## a 3-atom Ru cluster on β-Si3N4(10-10) with 4.5 NH2 and 4.5 NH per nm², unreacted with the surface
rev-vdW-DF2 results
remark: the same calculation in r2SCAN+rVV10 missed its lab check; may include a change of the surface itself; rests on an intact structure that is metastable against reacting with the surface
energy of the heaped or upright form less the flat-lying form: 0.04 eV

## gas-phase addition of Si2H6 to MoO2I2 to form MoO(SiH3O)(SiH3)I2
transition-state theory with Eckart tunneling on r2SCAN-D4//ωB97X-D3(BJ) results
remark: not checked against measurements; may be far slower at low pressure
log10 k_HPL at 100 °C (k in cm³/molecule/s): -34.1
log10 k_HPL at 200 °C (k in cm³/molecule/s): -30.1
log10 k_HPL at 300 °C (k in cm³/molecule/s): -27.4
log10 k_HPL at 400 °C (k in cm³/molecule/s): -25.5

## ZrSiO4 with an amorphous structure, reaction Zr-O + H2O → Zr-OH + H-O of one molecule with one Zr-O bond, at one 1.99 Å bond picked as typical, with the attacked Zr bonded to 8 O, and the leaving O to 1 Si and 1 Zr at an angle of 160° to the bond
PBE0-D3(BJ) on r2SCAN+rVV10 geometries results
remark: not checked against measurements; a learned potential made the glass; other bonds change too; the search is unsure in glasses with a metal
insertion energy of the intact molecule from the gas phase to a site beside the bond in the empty glass: -0.97 eV

## gaseous CF3CH2CF3, name: 1,1,1,3,3,3-hexafluoropropane
ωB97M-V//ωB97X-D3(BJ) results
fluorine 2p content of the orbital vacated by vertical electron removal: 62 %
carbon 2p content of the orbital vacated by vertical electron removal: 33 %
r_rms of the orbital vacated on vertical ionisation: 1.9 angstrom

## diffusion of the Sc self-interstitial along the coincidence interface of Al3Sc(111) with two sheets of graphene, matched at 3:16 surface cells, rotated by 30°, graphene strained by 1.8% and 1.8%
RPBE+D4 results
remark: the same calculation in r2SCAN missed its lab check; an idealized interface; the defect's lowest form includes an antisite, and might come apart; a path might leave an antisite behind
lowest-direction migration energy relative to bulk: -0.12 eV
migration barrier in the easiest direction minus the bulk's, plus the segregation energy: -3.89 eV

## the gas-phase addition MoO2Cl2 + N2H4 → MoO(NH2NH)(OH)Cl2
PW6B95-D3(BJ)//ωB97X-D3(BJ) results
remark: not checked against measurements
enthalpic barrier at 298 K from infinitely separated reactants along the singlet reaction path: 56.9 kJ/mol

## amorphous Si2N2O surface terminated with 1.7 NH2, 3.4 OH and 3.4 NH groups per nm², reaction O-H* + MoCl5 → O-MoCl4* + HCl at a full inhibitor layer of (dimethylamino)trimethylsilane (bound by SiMe3(NMe2) + H* → SiC3H9* + C2H7N; 2.5 per nm²), 1.18 nm² cell
HSE06-D3(BJ)//r2SCAN+rVV10 results
remark: not checked against measurements; its edge-sharing tetrahedra may be unusually reactive; its electronic state is in doubt; one patch of a glass that a learned potential made; the slab has a lower form
transition-state energy relative to the adsorbed state: 2.33 eV

## pristine Al(111), surface Al atom (bonded to 6 Al, and to N of the adsorbate; 0.6 Å above the adsorbate-free surface's top heavy atom) beside the adsorbed product of the step SiMe3(NMe2) → SiMe3* + NMe2*, coverage 0.91 per nm²
r2SCAN ΔSCF on r2SCAN+rVV10 geometries results
remark: its lab check passed, but had no case like this; the product may have lower forms
Al 2p3/2 core-electron binding energy (CEBE) from EF on a scale anchored to one measured line: 72.74 eV
Al 2p3/2 binding energy shift relative to the substrate peak: 0.09 eV
initial-state part of BE(Al 2p3/2) − BE(substrate Al 2p3/2): -0.04 eV
final-state (screening) contribution to the Al 2p3/2 binding energy shift from the substrate line: 0.13 eV

## pristine Rh(111), surface Rh atom (bonded to 9 Rh, and to Sn of the adsorbate; level with the adsorbate-free surface's top heavy atom) beside reacted Sn(NMe2)4 (split into C6H18N3Sn (on Rh) and C2H6N (on Rh)), coverage 1.01 per nm²
r2SCAN ΔSCF on r2SCAN+rVV10 geometries results
remark: its lab check passed, but had no case like this; other products may be lower
Rh 3d5/2 core-electron binding energy (CEBE) from EF on a scale anchored to one measured line: 307.03 eV
Rh 3d5/2 binding energy shift relative to the substrate peak: -0.19 eV
initial-state part of BE(Rh 3d5/2) − BE(substrate Rh 3d5/2): -0.39 eV
final-state (screening) contribution to the Rh 3d5/2 binding energy shift from the substrate line: 0.20 eV

## gaseous SiMe3(NMe2)⁺, doublet, cation of: (dimethylamino)trimethylsilane (DMATMS)
ωB97X-D3(BJ) results
distance from central Si to ligand C: 1.847 angstrom
distance between Si and N: 1.868 angstrom
smallest carbon–silicon–carbon angle: 114 degrees
maximum C–Si–C valence angle: 115 degrees
smallest C–Si–N valence angle: 103 degrees
largest ∠C–Si–N: 106 degrees

## (10-10) LaCl3, reaction La(CH3)* + Cl* + CH4(g) → La(CH3)2* + HCl(g) at a top La atom (originally bonded to 8 Cl), 1.96 nm² cell
HSE06-D3(BJ)//r2SCAN+rVV10 results
remark: not checked against measurements
ligand-uptake reaction energy: 3.03 eV

## ethanol/Ir(111) adsorption system with a clean substrate surface, coverage 0.98 per nm², intact
rev-vdW-DF2 results
remark: the same calculation in r2SCAN+rVV10 missed its lab check
energy of adsorption, negative when adsorption is favorable: -0.75 eV

## anatase TiO2 [I41/amd], vanadium (V, which isn't a vacancy) on Ti's site
DD-RSH-CAM results
remark: this method missed its lab check on levels
0–0 transition energy for electron capture starting from charge state +1: 2.72 eV
relaxation energy E_rel (electron capture, initial charge +1): 1.07 eV
average vibrational quantum for electron capture by a centre of charge +1: 92 meV
lower limit of the Huang-Rhys parameter for electron capture at q = +1: 11.6
classical barrier for nonradiative electron capture in the +1 charge state: 0.64 eV
PL peak position for radiative electron capture by the +1 charge state: 1.65 eV

## Si3Ge (P-4m2) with Bi on 6.25% of the Ge sites (7.5×10²⁰ cm⁻³), ordered alloy, periodic array of neutral dopants, at the undoped r2SCAN lattice, no spin-orbit coupling
LAK on r2SCAN geometries results
remark: not checked against measurements
Fermi velocity relative to that of the undoped band, corrected for supercell zone folding: 1
Bloch spectral weight of the unfolded band at the Fermi level EF: 85 %
Bi character of the band at the Fermi surface: 7.7 %
projection of the pristine host band onto the atom the dopant replaces, at the Fermi surface: 1.6 %

## pseudomorphic Pb film on monolayer WSe2
DFT-PBEsol results
remark: the same calculation in r2SCAN+rVV10 missed its lab check on wetting; the program warned about an electronic state
adsorption energy per atom of the first monolayer, free-atom reference (positive = exothermic): 2.82 eV

## the reaction H2O* + Cl* → HCl* + OH* on Al/Ni-terminated NiAl(110)
harmonic transition-state theory on rev-vdW-DF2 results
remark: this method missed its lab check on barriers; a lower minimum lies just before the saddle
lg(kf/s⁻¹) at 200 °C, site-normalised, unit coverages: 6.1
lg(kf/s⁻¹) at 300 °C, site-normalised, unit coverages: 7.4
lg(kf/s⁻¹) at 400 °C, site-normalised, unit coverages: 8.3